{"formula": "black zinc diphosphide", "case": "substitutional B impurity at the P site (BP) (site 4 of 4), 1 of 16 replaced", "xc": "GGA-PBEsol", "remark": "doubtful", "net spin moment of the cell [μB]": 0.274, "largest spin moment on one atom [μB]": 0.041}
{"formula": "Al7P4Sb3", "sg": "R3", "case": "neutral Sb vacancy, 42-atom cell", "xc": "MS-B86bl", "net spin moment of the cell [μB]": 0.995, "largest spin moment on one atom [μB]": 0.079}